First-principles data

Compound; Symmetry; Case; Functional; Lowest optical phonon at the zone centre (negative if imaginary) [cm⁻¹]
borazine (BNH2); -; under 0.5 GPa pressure; r2SCAN+D3(BJ); 54.87
WNi; Pmma, orthorhombic; -; optB88-vdW; 53.13
Pd6SiC2; P-6, hexagonal; -; PET-MAD-S 1.6 (machine-learned potential); 51.93
Pd2CuGa; P4/mmm, tetragonal; -; HSE06; 109.3
Ca2ZnGe; Fm-3m; -; AM05; 95.41
Pd4Cu3Ge; I4/mmm, tetragonal; -; MACE-MPA-0 (machine-learned potential); 81.49
Sc2MnRh3; P-3m1; -; PET-OMat-S (machine-learned potential); 136.0
Ta5VPtSb; Pmm2, orthorhombic; -; PBEsol; 57.29
Cl; Cmce, orthorhombic; under 1.5 GPa pressure; r2SCAN+D3(BJ); 58.19
Pb6Mg2TeSSe6; I4mm, tetragonal; -; SevenNet-0 (machine-learned potential); -89.03
Pd3Cu3Ga2; Pmmm, orthorhombic; -; PBEsol; 96.57
GaPbBi2; Fm-3m, cubic; -; PBEsol; 57.60
C6H14O5; C2, monoclinic; -; HSE06+D3(BJ); 80.43
MoPt3NiSi7; Pmm2, orthorhombic; -; PET-OMat-S (machine-learned potential); 48.06
NaScTe2; R-3m, rhombohedral; -; HSE06; 91.98
Li6MoO6; R-3; -; PET-MAD-S 1.6 (machine-learned potential); 189.1